We ran rev-vdW-DF2 on the reaction Ru(cymene)(chd)* → Ru(cyclo[C(CH(CH3)2)CHCHC(CH2)CHCH])(chd)* + H* on Ru(0001) precovered with 5.0 H per nm² (1.59 nm² cell, chd: 1,3-cyclohexadiene, cymene: p-cymene) (remark: the search may have missed a lower arrangement of the layer) and found that its dTS(C-H), breaking bond is 1.41 Å, its absolute value of the transition-state imaginary frequency, frozen slab is 790 cm^-1, its net adsorbate charge at the transition state from Bader analysis is -0.14 e and its ZPE(TS) − ZPE(reactant state) is -0.12 eV.

When the reaction cyclo[C(CH2CH3)CH2CH2CHCH]* → EtCpH* + H* on Mo(110) (EtCpH: 1-ethylcyclopentadiene) is calculated with rev-vdW-DF2, the dTS(C-H), breaking bond is 1.53 Å, the absolute value of the transition-state imaginary frequency, frozen slab is 928 cm^-1, the net adsorbate charge at the transition state from Bader analysis is -1.07 e and the ZPE(TS) − ZPE(reactant state) is -0.12 eV.

We ran rev-vdW-DF2 on the reaction Ir(Me-amd)* → Ir(CH3NC(CH3)NCH2)* + H* on Ir(111) (Me-amd: N,N'-dimethylacetamidinate) and found that its dTS(C-H), breaking bond is 1.43 Å, its absolute value of the transition-state imaginary frequency, frozen slab is 701 cm^-1, its net adsorbate charge at the transition state from Bader analysis is -0.04 e and its ZPE(TS) − ZPE(reactant state) is -0.12 eV.

When the reaction Rh(acac)(cod)* → Rh(CH3C(O)CHC(CH2)O)(cod)* + H* on Rh(111) precovered with 10.2 H per nm² (1.57 nm² cell, acac: acetylacetonate, cod: 1,5-cyclooctadiene) is calculated with rev-vdW-DF2, the dTS(C-H), breaking bond is 1.49 Å, the absolute value of the transition-state imaginary frequency, frozen slab is 887 cm^-1, the net adsorbate charge at the transition state from Bader analysis is -0.28 e and the ZPE(TS) − ZPE(reactant state) is -0.14 eV.